According to DFT-PBEsol, SrAuO2 in C2/m has a θD^el of 270.3 K.
At the DFT-r2SCAN level, In7P4As2Sb in #160 shows a wavenumber of the lowest-lying optical phonon at the Brillouin zone centre (negative if imaginary) of 25.46 cm-1, an average lattice thermal conductivity at 300 K of 13.95 W/mK, a κph(300 K) perpendicular to the c axis of 15.28 W/mK, a κL along the c axis at 300 K of 11.30 W/mK and an average lattice thermal conductivity of the isotopically pure crystal at 300 K of 14.00 W/mK.
According to DFT-HSE06, LaNiPtGa in #160 has a V/N of 19.7 Å³/atom.
At the rev-vdW-DF2 level, Pt4Pd3Si in I4/mmm (+1.12% shear strain between [110] and [001]) shows a density of states N(E) averaged over approximately EF ± 0.2 eV of 1.015 states/eV per atom.